Q: What does DFT-PBEsol give for FrK2Ag2AuBi2 [C2/m]?
A: The longitudinal wave speed cL in a polycrystal is 2.200 km/s, the transverse wave speed cT in a polycrystalline solid is 1.245 km/s and the Debye temperature derived from elastic moduli is 129.0 K.

Q: What does DFT-r2SCAN give for Ti2CoPd [P4/mmm]?
A: The magnetization M is 0.05 μB/atom.